DFT results

compound  system  theory  remark  solute segregation energy, referenced to a substitutional site in bulk CuAl2 (negative values favour segregation) [eV]
Ni substituted for Al at the (211) twin boundary of θ-phase CuAl2  solute swapped for an Al atom 0.6 Å from the plane of the boundary, one per 0.74 nm² of boundary area  r²SCAN  not checked against measurements  -0.69